Crystal, Space group, Theory, Computed band-gap energy [eV]
Na4MgCl6, R-3c, r²SCAN, 5.5
Ga4As2O9, Pbam, G0W0 with spin-orbit coupling, 5.9